DFT results

We ran r²SCAN+rVV10//rev-vdW-DF2 on the reaction CH2OH* → CH2* + OH* on Ir(211) (remark: not checked against measurements) and found that its reaction energy E<sub>rxn</sub>, non-interacting separate adsorbates is -0.94 eV.
We ran HSE06 on r²SCAN geometries on an O atom (neighbours Ga at 1.81 Å (which has 4 O), Zn at 1.97 Å (5 O), In at 2.10 Å (5 O); 3.6 Å from the defect) at interstitial H (charge -1; as H on metal; nearest metals Ga at 1.6 Å, Zn at 1.7 Å, In at 2.9 Å, Zn at 3.0 Å and Zn at 3.5 Å) in amorphous InGaZnO4 (remark: such values missed their lab check; a learned potential made the glass; usually not the lowest form at this charge; includes a lasting rearrangement of the glass) and found that its ¹⁷O NMR quadrupolar coupling parameter C_Q is -3.70 MHz and its asymmetry parameter of the nuclear quadrupole interaction is 0.87.
We ran hybrid DFT (HSE06) on Zn on Si's site next to interstitial Fe in diamond cubic Si [Fd-3m] (charge 0, spin 2, about Cs symmetry, nucleus: Si with 3 Si at 2.35 to 2.39 Å, 1 Zn at 2.47 Å and 1 Fe at 2.56 Å, 2.56 Å from the atom with the most spin, mean of 2 alike) (remark: the isotropic part lacks core polarization) and found that its isotropic part of the ²⁹Si hyperfine tensor is -15.7 MHz and its b(²⁹Si) (A∥ = a + 2b) is -3.88 MHz.
When adsorbed N<sub>2</sub> on clean CoSi<sub>2</sub>(111) with a Si–Co–Si triple layer as the outermost layer (intact molecule, surface coverage 0.91 nm^-2) is calculated with RPBE, the shortest N-Co bond length between adsorbate and surface is 1.83 Å.
We ran ωB97M-V//ωB97X-D3(BJ) on the gas-phase dissociative electron attachment e⁻ + AsEt3 → AsEt2 + C2H5⁻ (remark: not checked against measurements) and found that its E<sub>th</sub> (thermochemical, 0 K) is 2.87 eV.
We ran PBEsol + transition-state theory with r²SCAN vibrations on Al1 Os1 [Pm-3m, cubic] (0.2 atomic percent excess osmium) (remark: the same calculation in r2SCAN missed its lab check on diffusion in compounds; a lower path may exist) and found that its Arrhenius activation energy of the Al net-transport diffusion coefficient (not the tracer one) at 300 °C is 3.76 eV, its log10 of the mass-transport (non-tracer) diffusion coefficient of Al in cm²/s at 100 °C is -57.2, its log10 of the mass-transport (non-tracer) diffusion coefficient of Al in cm²/s at 300 °C is -39.5 and its log10 of the mass-transport (non-tracer) diffusion coefficient of Al in cm²/s at 400 °C is -34.6.
When a Cl atom (bonded to 2 Al of the surface) of reacted AlCl3 (split into AlCl2 (on Al and N) and Cl (on Al)) on bare AlN(10-10) (coverage 1.08 per nm²) is calculated with r²SCAN+rVV10 (remark: other products may be lower), the length of the shortest bond from chlorine to surface aluminum is 2.34 Å, the largest Cl(adsorbate)–Al(surface) bond distance is 2.51 Å and the height along the surface normal, measured from the adsorbate-free slab's topmost heavy atom is 1.9 Å.
When an N atom (in C6H6N; bonded to H and C, and to 3 Mg of the surface; donating 2 H bonds to O) of the adsorbed product of the step OH* + aniline → NHPh* + H2O on MgO(111) after surface hydroxylation, with 13.1 OH/nm² in bridging positions (adsorption density 1.09 nm⁻²) is calculated with r²SCAN ΔSCF on r²SCAN+rVV10 geometries (remark: the product may have lower forms), the E<sub>B</sub>(N 1s) (adsorbate-free surface E<sub>vac</sub> = 0, calibrated to one experimental line) is 400.10 eV.
When the reaction P-O + HF → P-F + H-O of one molecule with one P-O bond in BPSG oxide with atomic ratios B/Si = 3/14 and P/Si = 2/14 (simulation cell Si<sub>28</sub>B<sub>6</sub>P<sub>4</sub>O<sub>75</sub>) (at a representative 1.56 Å P–O bond, attacked P coordinated by 4 O, leaving O by 1 P and 1 Si, P–O–Si angle 151°) is calculated with rev-vdW-DF2 on r²SCAN+rVV10 geometries (remark: the same calculation in r2SCAN+rVV10 missed its lab check on reaction energies; the glass is a bond-switching model), the ΔE<sub>rxn</sub> (vs. free molecule + empty glass, negative = favourable) is -0.24 eV.
When Si-terminated IrSi(011) slab (axes b < a < c) carrying adsorbed SiH<sub>3</sub>CH<sub>2</sub>CHCH<sub>2</sub> is calculated with r²SCAN+rVV10//rev-vdW-DF2 (remark: the same calculation in rev-vdW-DF2 missed its lab check on binding energies; a pose with a barely broken bond is lower; some starts fell apart, so it may be short-lived), the G<sub>ads</sub> (harmonic), 10 Pa, 200 °C is -0.10 eV, the G<sub>ads</sub> (harmonic), 10 Pa, 300 °C is 0.18 eV and the G<sub>ads</sub> (harmonic), 10 Pa, 400 °C is 0.46 eV.
When MoOF4 adsorbed on a full inhibitor layer of acetylacetone (enol) (bound by Hacac + NH2* → C5H7O2* + NH3; 3.4 per nm²), less one molecule per cell, on amorphous Si<sub>3</sub>N<sub>4</sub> with surface densities of 4.3 NH<sub>2</sub> and 4.3 NH per nm² (1.16 nm² of surface per supercell) is calculated with transition-state theory on HSE06-D3(BJ)//r²SCAN+rVV10 (remark: not checked against measurements; one patch of a glass that a learned potential made; the slab has a lower form; with estimated vibrations), the Arrhenius E<sub>a</sub> for molecular desorption at 400 °C is 1.11 eV, the log10[k<sub>des</sub>,mol (s⁻¹)] at 250 °C is 6.8, the log10[k<sub>des</sub>,mol (s⁻¹)] at 400 °C is 9.2 and the log10[k<sub>des</sub>,mol (s⁻¹)] at 550 °C is 10.7.
When a C atom (in C2H5; bonded to 3 H and C) of reacted AlEt3 (split into C4H10Al (on O) and C2H5 (on Mo)) on O-covered Mo(110) (0.50 ML, threefold sites, 2×1) (adsorption density 0.89 nm⁻²) is calculated with PBEsol ΔSCF on r²SCAN+rVV10 geometries (remark: its lab check passed, but had no case like this; other products may be lower), the C 1s binding energy (referenced to the Fermi level, calibrated to one measured line) is 284.18 eV.
We ran PW6B95-D3(BJ)//ωB97X-D3(BJ) on the reactant complex of the gas-phase abstraction Ru(C2H5)Cp(CO)2 + OH → Ru(CH3CH)Cp(CO)2 + H2O (multiplicity: doublet) (remark: not checked against measurements) and found that its ΔH(298 K) relative to separated reactants is -13.0 kJ mol⁻¹.
We ran LAK on r²SCAN geometries on an O atom (bonded to 2 In and 1 Ga at 1.87 to 2.14 Å) in amorphous InGaZnO_x (In/Ga/Zn molar ratio 2/1/1) (undefected host, quenched structure no. 6) (remark: such values missed their lab check; a learned potential made the glass) and found that its ¹⁷O NMR quadrupolar coupling parameter C_Q is 4.67 MHz.
We ran r²SCAN-D4//ωB97X-D3(BJ) on the gas-phase dissociation NiCl2(thf) → NiCl2 + THF (thf: tetrahydrofuran) (remark: not checked against measurements) and found that its energy required to break the bond at T = 0 K is 0.98 eV.
When the fifth transition state in the aqueous cleavage of the Si-N bond of Si(NH2)2(OH)-NHSiH3 (a cluster model of silicon nitride) by HF with H3O⁺ (3 further explicit waters, etchant at 1 mol/L, its parts already together, associative path; at this point: Si-N breaks) is calculated with B3LYP-D4/C-PCM, the d(Si–N) for the bond to the leaving group is 2.977 Å and the magnitude of the imaginary wavenumber is 46 cm-1.
When Hg on Si's site in alpha-quartz SiO2 [P3221] (net spin 0 μB at charge 0 and 1 μB at charge -1, in a metastable form at charge 0) is calculated with DFT (r2SCAN) (remark: a lower electronic state was found; such energies were too low in their lab check), the classical (Franck-Condon) emission energy for radiative electron capture at charge 0 is 3.76 eV, the vertical optical ionization energy, electron to the conduction band, initial charge state -1 is 5.78 eV, the vertical optical emission energy, defect to valence band, charge -1 before capture is 0.83 eV and the vertical photoionisation energy for hole release from charge state 0 is 2.84 eV.
We ran rev-vdW-DF2 on oxygen ingress at the (111) face of platinum (2.1 oxygen atoms nm⁻², surface to subsurface (depth ≤ 2.15 Å), most stable site in each region) and found that its overall activation energy (no ZPE) is 3.39 eV, its zero-point energy (ZPE) contribution to the activation barrier is -0.02 eV and its attempt frequency at 300 °C is 6.9e+12 s⁻¹.
When a surface Ru atom (bonded to 6 Al and 4 Ru, and to Cl of the adsorbate; level with the adsorbate-free surface's top heavy atom; one of 3 alike) beside reacted SiCl4 (split into Cl2Si (on Ru) and 2 × Cl (on Al and Ru)) on bare RuAl(110) (coverage 1.00 per nm²) is calculated with r²SCAN ΔSCF on r²SCAN+rVV10 geometries (remark: its lab check passed, but had no case like this; other products may be lower), the Ru 3d5/2 BE shift from the substrate signal is -0.03 eV, the initial-state contribution to the Ru 3d5/2 core-level shift relative to the substrate peak is 0.09 eV and the screening component of the substrate-referenced ruthenium 3d5/2 binding-energy shift is -0.12 eV.
We ran DFT (r2SCAN) on interstitial H at the coincidence interface of B20 CoSi(001) with TiN(001) (0.77 nm² of interface per solute atom, surface cell ratio 4:9, relative rotation 0°, residual TiN strain -2.4% / -2.4%) (remark: this method missed its lab check; an idealized interface, with no sites tried inside the TiN; the host has moments that may be an artifact; the interface was relaxed in a higher electronic state) and found that its effect of solute on work of separation, per solute atom, Rice-Wang (positive = cohesion-enhancing, negative = embrittling), TiN-side fracture surface carrying the solute is -0.04 eV and its segregation-induced change in W<sub>sep</sub> per unit area (solute staying on the TiN fracture surface) is -0.01 J/m2.
When a Mn<sub>i</sub> center in anatase titanium(IV) oxide [I4<sub>1</sub>/amd, tetragonal] (at the global minimum of its migration energy profile) is calculated with DFT (r2SCAN) (remark: the supercell may bias an open shell's anisotropy; not checked against measurements), the minimum principal component of the elastic dipole tensor, charge state +3, Fermi level at the valence band maximum (positive for expansion) is 9.5 eV, the P<sub>2</sub> (principal elastic dipole components ordered P<sub>1</sub> ≤ P<sub>2</sub> ≤ P<sub>3</sub>, positive = expansive), q = +3, E<sub>F</sub> = E<sub>VBM</sub> is 17.5 eV and the P<sub>max</sub>(q = +3, E<sub>F</sub> = E<sub>VBM</sub>), largest eigenvalue of the elastic dipole tensor (positive = expansion) is 18.4 eV.
When an O vacancy with one H inside, in amorphous InZnO (cation ratio In:Zn = 1:5) (mean value over the sites) is calculated with HSE06 (relaxed in HSE06) + transition-state theory with r²SCAN prefactors (remark: a learned potential made the glass; not checked against measurements; in r2SCAN it would probably ionise first at some sites), the log₁₀ Γ (Γ in s⁻¹), minimum-barrier hop from metal-bonded H to hydroxyl, charge +1, T = 100 °C is -3.3, the log₁₀ Γ (Γ in s⁻¹), minimum-barrier hop from metal-bonded H to hydroxyl, charge +1, T = 250 °C is 1.4 and the log₁₀ Γ (Γ in s⁻¹), minimum-barrier hop from metal-bonded H to hydroxyl, charge +1, T = 400 °C is 4.1.
When polar orthorhombic HfO<sub>2</sub> (Pca2₁) with N on 3.12% of anion sites, charge-compensated by vacancies on 1.56% of O sites (variable-cell relaxation to zero stress, Hf<sub>32</sub>O<sub>61</sub>N<sub>2</sub> supercell) is calculated with r²SCAN+rVV10, the Z*(Hf), mean is 5.16 e, the Z*(O), mean is -2.61 e and the Z*(N), mean is -3.05 e.
We ran PBE0-D3(BJ)//ωB97X-D3(BJ) on the gas-phase dissociation iPrCpH → C5H5 (SMILES [C]1=CC=CC1) + iPr (parent molecule: 1-isopropylcyclopentadiene) (remark: not checked against measurements) and found that its energy required to break the bond at T = 0 K is 4.30 eV.
When Hf<sub>0.5</sub>Zr<sub>0.5</sub>O<sub>2</sub> in the polar orthorhombic phase (space group Pca2_1, No. 29) with uncompensated V_O on 3.12% of O sites ((111)-oriented film, ε = 0% (biaxial), one Hf<sub>16</sub>Zr<sub>16</sub>O<sub>62</sub> special quasirandom structure, monodomain, x1 along the long cell axis, x3 along P referenced to fluorite) is calculated with DFT (r2SCAN) (remark: not checked against measurements), the piezoelectric modulus d<sub>33</sub>,f of a laterally clamped film along the surface normal is -2.76 pm/V.
We ran r²SCAN+rVV10 on Y substituting for Zr paired with an O vacancy at the 180° domain wall on (010) in polar orthorhombic (Pca2₁) ZrO<sub>2</sub> (tetragonal mode preserved across the wall, polar layers in registry, charge state +1, defect pair at (0, 0, 0) and (0.25, -0.25, 0.25) in the nonpolar parent cell, 3-fold coordinated O site, one pair per 54 Å² of wall, wall motion with O remaining inside its cation tetrahedron) (remark: not checked against measurements) and found that its ΔE‡ for motion of the undefected domain wall, same area of wall is 0.096 eV.
When a single gas-phase pair of neutral Sr and Zr atoms (lowest electronic state found, head-on collision, vs. center-of-mass energy) is calculated with scalar-relativistic r²SCAN (remark: not checked against measurements), the internuclear separation at closest approach for E = 300 eV is 0.908 Å, the internuclear separation at closest approach for E = 1000 eV is 0.644 Å and the internuclear separation at closest approach for E = 3000 eV is 0.4618 Å.
When gaseous MnOBr2⁺ (quintet, rearranged, cation of: dibromooxomanganese) is calculated with ωB97X-D3(BJ), the Mn partial atomic charge (Hirshfeld) is 0.68 e, the O partial atomic charge (Hirshfeld) is -0.14 e, the minimum Hirshfeld charge on a single Br atom is 0.06 e, the maximum Br partial atomic charge (Hirshfeld) is 0.41 e, the Mn Hirshfeld spin population is 4.04 and the O Hirshfeld spin population is -0.07.
When the H<sub>i</sub>-Ga<sub>Hf</sub> associate in hafnium zirconate [Pc, monoclinic] (polar orthorhombic phase, Hf and Zr in alternate (001) planes, charge -2, atom: O with 1 Ga at 1.97 Å, 2 Zr at 2.16 to 2.58 Å and 1 Hf at 2.28 Å, 2.0 Å from the defect) is calculated with DFT (r2SCAN), the QTAIM atomic charge of O in the ground state is -1.32 e and the change in O Bader charge relative to the perfect crystal is 0.01 e.
We ran DFT (r2SCAN) on an O atom (bonded to 1 Ga and 3 Zn; 3.14 Å from the defect) at an O vacancy (charge 0; the missing O was bonded to 2 Ga and 2 Zn; nearest metals Ga at 1.6 Å, Ga at 1.7 Å, Zn at 2.6 Å, Zn at 2.8 Å and Zn at 3.3 Å) in amorphous Ga-Zn mixed oxide with a molar Ga-to-Zn ratio of 1:2 (remark: not checked against measurements; a learned potential made the glass; includes a lasting rearrangement of the glass; with the core hole its sign may differ) and found that its O 1s binding energy shift in the initial-state approximation, relative to the O mean in the pristine film is 0.36 eV and its change in the atom's initial-state O 1s binding energy on introducing the defect is -0.09 eV.
When one Co atom on free-standing pristine graphene, at 2% biaxial tension is calculated with r²SCAN+rVV10 (remark: not checked against measurements; assumes that the spin changes freely), the through-sheet diffusion barrier from where the atom lands is 6.63 eV.
When the reaction Zr* + SnCl4(g) → [1 Sn in Zr's place]* + ZrCl4(g) at a top Zr atom (originally bonded to 6 O) on m-ZrO<sub>2</sub>(-111), clean surface (periodic surface cell, 1.33 nm² in area) is calculated with r²SCAN+rVV10 (remark: not checked against measurements), the conversion reaction energy is 1.74 eV.